Mg$_2$HgTe$_3$ in Cc, interstitial beryllium (Be$_\text{i}$)
functional: r2SCAN+rVV10, against HSE06's band edges
donor ionization energy: 1.01 eV
min(E$_T$ − E$_V$, E$_C$ − E$_T$) for the deepest defect level: 1.01 eV

ordered Mg$_{2.5}$Zn$_{0.5}$N$_2$ in Pmmn, interstitial carbon (C$_\text{i}$)
functional: r2SCAN, against HSE06's band edges
donor ionization energy: 0.27 eV
min(E$_T$ − E$_V$, E$_C$ − E$_T$) for the deepest defect level: 0.74 eV

ordered Bi$_2$Te$_{1.5}$Se$_{1.5}$ in R3m, interstitial gallium (Ga$_\text{i}$)
functional: a hydrogen-like model (on r2SCAN+rVV10's band mass)
remark: a hydrogen-like estimate
donor ionization energy: 0.00 eV

SiO2 in Ibam, N on O's site
functional: r2SCAN, against HSE06's band edges
donor ionization energy: 6.44 eV
depth of the deepest N level: 3.64 eV
acceptor energy level E$_A$ measured from the top of the valence band: 3.64 eV